Formula	System	Method	Remark	Reacting Si–C bond distance at the saddle point [Å]	Reacting Ni–O bond distance at the saddle point [Å]	Reacting Si–O bond distance at the saddle point [Å]	Shortest of 5 reacting Ni–C distances in the TS geometry [Å]	TS Ni–C distance (reacting, longest of 5) [Å]
methylated amorphous SiO2 (a model of SiOCH), with 2.8 Si-CH3 and 1.4 OH per nm²	reaction O-[C3H9Si]* + NiCp2 → O-Ni(C5H5)* + [C3H9Si]C5H5 (NiCp2 = bis(cyclopentadienyl)nickel) at a full inhibitor layer of (dimethylamino)trimethylsilane (bound by SiMe3(NMe2) + H* → SiC3H9* + C2H7N; 0.7 per nm²), 1.45 nm² cell	r2SCAN+rVV10	an unconfirmed saddle; its electronic state is in doubt; one patch of a glass that a learned potential made; the slab may have a lower form	2.21	1.98	2.03	2.04	3.48